Simulation summary

With r²SCAN, we obtain for AlB2As3 (Imm2) a lowest optical phonon at the zone centre (negative if imaginary) of 118.0 cm⁻¹, a mean lattice thermal conductivity at 300 K of 108.2 W/(m K) and a mean lattice thermal conductivity at 300 K with a single isotope of each element of 109.6 W/(m K). With WC, we obtain for LiRhSSe (R3m) a volume of 17.6 Å³ per atom. Calculations on Sc2PSe (P4/mmm) with PET-OMAD-S (machine-learned potential) yield a volume of 18.8 Å³ per atom. With MACE-MPA-0 (machine-learned potential), we obtain for CsCd4P2As (P4/mmm) a volume of 28.3 Å³ per atom. Calculations on Sc3Zr3Ru3Cu2Pt (Imm2) with PBEsol yield a longitudinal speed of sound in a polycrystal of 5.001 km/s, a transverse speed of sound in a polycrystal of 2.284 km/s and an elastic Debye temperature of 299.8 K. With mBEEF, we obtain for Ti4Nb3 (R-3m) a density of states within about 0.2 eV of the Fermi level of 1.494 states/eV per atom. With PBEsol, we obtain for CsCl-type ScAg a bulk modulus of 92 GPa. With HSE06, we obtain for InGa4P3As2 (R3m) (+1% uniaxial strain along [11-20]) a lattice constant a of 3.987 Å, a lattice constant c of 48.85 Å, a density of 4.685 g/cm³, a mean distance to the nearest neighbour of 2.401 Å, a shortest distance from In to its first shell of neighbours of 2.496 Å and a longest distance from In to its first shell of neighbours of 2.632 Å. Calculations on BaHfN2 (P4/nmm) with WC yield a formation energy of -1.41 eV per atom. With PBEsol, we obtain for Au2In3Sb (R3m) a resistivity at 300 K of 17.6 μΩ cm. Calculations on BaRa2PbF8 (P4/mmm) with HSE06 yield a volume of 20.2 Å³ per atom. With PBEsol, we obtain for ordered Cd0.8Hg0.2S (I-4m2) a calculated band gap of 0.64 eV. Calculations on Ti2ZnGe (P4/mmm) with HSE06 yield a lowest optical phonon at the zone centre (negative if imaginary) of 169.3 cm⁻¹. Calculations on L21 Cu2ZnAl (Fm-3m) with HSE06 yield a volume of 13.1 Å³ per atom. With vdW-DF-C09, we obtain for Zn2AsBr (I-42d) a hole mass (harmonic mean over directions) of 0.719 m_e. With r²SCAN, we obtain for GaAl6BN8 (P-4m2) (-1% biaxial strain in the (001) plane) (remark: without LO-TO splitting) a highest zone-center phonon frequency of 850 cm⁻¹.